First-principles data

[r²SCAN] NaNbO₃ (R3c): static dielectric constant = 40; vs measured: NaNbO3 (perovskite, Pbcm): static permittivity 350
[r2SCAN+D4] YAs2O4Cl (P2/c): static dielectric constant = 21
[r²SCAN] Ra2PdZrO6 (R-3m): static dielectric constant = 21
[r2SCAN+rVV10] olivine-type Na₂BeF₄: static dielectric constant = 4
[r²SCAN] dolomite-type MgSn(BO₃)₂: static dielectric constant = 8
[r2SCAN+rVV10] Mo2O6·H2O (Cmc21): static dielectric constant = 62
[r²SCAN] NaOH (R3m): static dielectric constant = 5
[r²SCAN] LiNbRhTl (F4̄3m): static dielectric constant = 40
[r²SCAN] Ba₃Al₂N₄ (Pnna): static dielectric constant = 29
[r²SCAN] post-aragonite BaCO₃: static dielectric constant = 12; vs measured: BaCO3 (phase not stated): static permittivity 8.53 (291 K, at 0.2 MHz)
[r2SCAN+rVV10] MoSb₂O₆ (Pc): static dielectric constant = 50
[GGA-PBEsol] ThZnPN (R3̄m): static dielectric constant = 25
[r²SCAN] double perovskite Sr₂YNbO₆: static dielectric constant = 31; vs measured: static permittivity 32 (ceramic, microwave frequency)
[r²SCAN] La17Sc15O48 (P-1): static dielectric constant = 34
[r2SCAN+rVV10] Sr₃As₁₁P₃ (P1): static dielectric constant = 14
[r²SCAN] InGaN₂ (Pna2₁): static dielectric constant = 12